Computed values

- aqueous-phase reaction between H₂O₂ and Si(OH)₃(OSiF(OH)₂) producing SiF(OH)₂(OOH) and Si(OH)₄, solutes in molecular (undissociated) form, 1 M in pure water, implicit solvation only: r²SCAN-D4/SMD//B3LYP-D4 (remark: checked against only a few measurements) Gibbs energy of reaction at 25 °C 29.2 kJ/mol
- the gas-phase dissociative ionization e⁻ + TaCl5(NH3) → TaCl4(NH3) + Cl⁺ + 2 e⁻: r²SCAN-D4//ωB97X-D3(BJ) (remark: not checked against measurements) thermochemical threshold energy at 0 K 16.97 eV
- amorphous SiBCN with 8 at.% H (Si₂₈B₂₄N₅₄C₈H₁₀ model), reaction B-N + H2O → B-OH + H-N of one molecule with one B-N bond, for one representative 1.43 Å B–N bond, attacked B coordinated by 3 N, leaving N by 3 B, at 111° and 123° to the breaking bond: r²SCAN+rVV10 (remark: barely checked against measurements; the glass is a bond-switching model; this glass's gap and easiest reactions may be those of defects; probably about 0.2 eV too low, to judge by coupled cluster on molecules; the attacked bond doesn't fully break) transition-state energy (relative to the free gas and the empty glass) 0.91 eV, activation barrier (from the molecule's lowest state beside the bond) 1.64 eV
- Et2S adsorbed on bare Cu(111), molecular adsorbate, areal density 1.14 nm⁻²: vdW-DF2 shortest bond from adsorbate S to surface Cu 2.52 Å
- gas-phase dissociative electron attachment e⁻ + Sb(SiMe3) → Sb⁻ + SiMe3: PBE0-D3(BJ)//ωB97X-D3(BJ) (remark: not checked against measurements) thermochemical threshold energy at 0 K 1.29 eV
- nitrided SiO₂/Si(110), Si atom (bonded to 3 Si at 2.34 to 2.37 Å; 0.0 Å from the defect's centre; 0.4 Å into the Si from the interface) at a Si dangling bond (backed by three Si, a centre of the Pb family) (charge -1; 0.4 Å into the Si from the interface) in a stack: HSE06 ΔSCF (remark: atoms' shifts narrowly missed their lab check; one small model of the interface; the frozen core made Si's shifts 12% too large in test molecules) core-level Si 2p binding-energy shift (relative to the mean line inside the Si without the defect) -1.60 eV
- BaZn₂ [C2/c], r²SCAN geometry, cell setting with c < b < a: HSE06 + Boltzmann transport with a constant mean free path (remark: not checked against measurements; in the main functional it relaxed into a higher symmetry) transverse orbital magnetoresistance Δρ/ρ (averaged over three axes, with field times mean free path at 100 T nm) 3.7 %, transverse orbital magnetoresistance Δρ/ρ (averaged over three axes, with field times mean free path at 1000 T nm) 87 %, longitudinal orbital magnetoresistance Δρ/ρ (averaged over three axes, with field times mean free path at 100 T nm) 2.0 %, longitudinal orbital magnetoresistance Δρ/ρ (averaged over three axes, with field times mean free path at 1000 T nm) 28 %
- the 180° domain wall on (010) in polar orthorhombic (Pca21) Hf0.964La0.018Ta0.018O2, with the tetragonal pattern reversed and the polar layers in register, which is locally Pbca, one random arrangement of 168 sites: r²SCAN on r²SCAN+rVV10 geometries (remark: not checked against measurements) wall energy -17 mJ/m²